DFT results

We ran GGA-PBEsol on a neutral vacancy on the platinum sublattice in BaPtSi3 (I4mm) (25-atom cell) and found that its N(E) within ~0.4 eV of EF is 0.333 states/eV per atom.